First-principles data

r2SCAN predicts that Ag3TaSSe3 (space group R3m, No. 160) ((0001) in-plane biaxial strain of -1.5%) has a strain normal to the (0001) plane of 1.651 %.
r2SCAN gives ZnS (space group P3m1, No. 156) ((0001) in-plane biaxial strain of +0.8%) a strain normal to the (0001) plane of -0.479 %.
HSE06 gives Zn2Cd4SeTe5 (space group P3m1) (-1.5% biaxial strain in the (0001) plane) a strain normal to the (0001) plane of 1.074 %.
HSE06 predicts that BeCd2ZnTe4 (space group R3m, No. 160) ((0001) in-plane biaxial strain of +3%) has a strain normal to the (0001) plane of -1.830 %.
HSE06 gives KNa2BiBr6 (space group R3, No. 146) ((0001) in-plane biaxial strain of +0.8%) a strain normal to the (0001) plane of -0.837 %.
r2SCAN gives ordered In0.4Ga0.6P0.8Sb0.2 (space group R3m, No. 160) ((0001) in-plane biaxial strain of +1.6%) a strain normal to the (0001) plane of -0.763 %.
HSE06 predicts that ordered Sc0.2In0.6Ga0.2N (space group R3m, No. 160) ((0001) in-plane biaxial strain of -0.75%) has a strain normal to the (0001) plane of 0.468 %.
r2SCAN gives ordered Mg0.5Zn0.5S (space group P3m1, No. 156) ((0001) in-plane biaxial strain of +1.2%) a strain normal to the (0001) plane of -0.896 %.
r2SCAN predicts that HfNbSi2C4 (space group P3m1, No. 156) ((0001) in-plane biaxial strain of -0.75%) has a strain normal to the (0001) plane of 0.458 %.
r²SCAN+D3(BJ) gives 4H-SnS2 (space group P63mc) (+1.5% biaxial strain in the (0001) plane) a strain normal to the (0001) plane of -1.130 %.
r2SCAN gives ordered TiPtGe0.5Si0.5 (space group R3m, No. 160) ((0001) in-plane biaxial strain of -2%) a strain normal to the (0001) plane of 1.571 %.
r²SCAN+rVV10 predicts that Pb3Zn2Se5 (space group R3m, No. 160) ((0001) in-plane biaxial strain of -1%) has a strain normal to the (0001) plane of 1.004 %.
rev-vdW-DF2 predicts that rhombohedral WS2 ((0001) in-plane biaxial strain of -2.4%) has a strain normal to the (0001) plane of 1.435 %.
r2SCAN predicts that CoPdGe4 (space group R-3m, No. 166) ((0001) in-plane biaxial strain of -2%) has a strain normal to the (0001) plane of 3.885 %.
r2SCAN predicts that LaTiTaO6 (space group P-31c, No. 163) ((0001) in-plane biaxial strain of +0.5%) has a strain normal to the (0001) plane of -0.564 %.
r2SCAN gives 27R-SiC ((0001) in-plane biaxial strain of -1.6%) a strain normal to the (0001) plane of 0.296 %.